{"formula": "a Σ3(111) grain boundary in Mo with S in hole 1", "xc": "PET-MAD (a learned potential)", "segregation energy per point defect [eV]": -1.89, "excess free volume [Å]": 0.723}